Crystal & Symmetry & Case & Functional & Remark & Calculated band gap [eV] \\
\hline
Si$_{2}$Ge$_{3}$C & Imm2, orthorhombic & (001) in-plane biaxial strain of -0.5% & HSE06 hybrid DFT & doubtful & 0.25 \\